Simulation summary

LDA gives a (010)-oriented surface of Cs3OCl (Pnma) (6.7 Å film) an ionization potential of 1.7 eV.
PBEsol predicts that HgZnO2 (R3m) has a lattice constant a of 3.331 Å and a lattice constant c of 17.80 Å.
MS2 predicts that Sr2HfTiO6 (I4/m) (remark: doubtful) has a hole mass (harmonic mean over directions) of 1.776 m_e.
PBEsol gives wurtzite tin monocarbide a calculated band gap of 1.0 eV.
LDA gives a (110)-oriented surface of L10 NiFe (P4/mmm) (7.0 Å film) a net magnetic moment of 1.6 μB per atom.
PET-OMat-S (machine-learned potential) predicts that zirconium at the hafnium position (site 2 of 3) in HfTaCN (P1) (1 in 6) has a substitution energy of 0.1 eV.
PBE gives B2 CoAl (Pm-3m) (remark: doubtful: it includes the strain energy of another functional's geometry) a formation energy of -0.6 eV per atom. Experimentally, it has a formation enthalpy of -26.4 kcal/mol (CsCl type).
PET-OMAD-S (machine-learned potential) predicts that the (100) surface of Nb2CTe (Imm2) (4.8 Å film) has a surface energy of 1.2 J/m².